Computed values

LaRhPb (No. 189) was studied in r2SCAN, where its g(EF) equals 0.95 per eV per atom. Y2CoIrGa (No. 44) was studied in r2SCAN, where its g(EF) equals 0.54 per eV per atom.